FeNi3S4 in P-43m (+2% biaxial strain in the (001) plane) was studied in GGA-PBEsol, where its net magnetic moment μ equals 0.1 μB per atom.

Within GGA-PBEsol, BaYFe4O7 in I-4 is found to have a net magnetic moment μ of 1.3 μB per atom.

Fe2Ga2O5 in P-3m1 (FM) was studied in vdW-DF-cx, where its net magnetic moment μ equals 0.9 μB per atom.

Ti2MnFe in P4/mmm (ordering with P4/mmm symmetry, 67% of pairs unlike) was studied in DFT-LDA, where its net magnetic moment μ equals 0.0 μB per atom.

NbCrPt6 in P-6m2 was studied in HSE, where its net magnetic moment μ equals 0.4 μB per atom.

Within optB88-vdW, CuMoO4 in Cmcm (+1.6% uniaxial strain parallel to [100]) is found to have a net magnetic moment μ of 0.2 μB per atom.

Within r²SCAN, TmBi2O4Cl in P4/mmm is found to have a net magnetic moment μ of 0.2 μB per atom.

Within MS-PBEl, FeCo5Ga2 in I4/mmm is found to have a net magnetic moment μ of 1.3 μB per atom.

FePd4Ni4 in I4/mmm (biaxial ε_∥ = +1.5%, (110) plane) was studied in BEEF-vdW, where its net magnetic moment μ equals 0.8 μB per atom.

Cr2ZrTiN4 in C2/m (spins 120° spiral) was studied in DFT-LDA, where its net magnetic moment μ equals 0.0 μB per atom.

FePtAl in P6_3/mmc was studied in AM05+SOC, where its net magnetic moment μ equals 0.9 μB per atom.

Within MS-B86bl, LaMnAl6 in P4/mmm (ferromagnetic (001) planes stacked antiferromagnetically) is found to have a net magnetic moment μ of 0.0 μB per atom.